DFT results

We ran r²SCAN molecular dynamics on the recoil ejection of InBr from the surface of initially bare amorphous InGaZnO4, then modified (O replaced by 2 Br: 3.4 per nm²) (kick along the outward normal to the group InBr as a whole, which has 3 In-O and 2 In-Br bonds to the surface and whose In lies 1.86 Å below the highest atom, 1.16 nm² cell at 0 K) (remark: not checked against measurements; a learned potential made the glass) and found that its est. post-escape outward K.E. of InBr₂ (recoil energy 8.879 eV) is 0.31 eV and its est. post-escape outward K.E. of InBr₂ (recoil energy 9.52 eV) is 1.22 eV.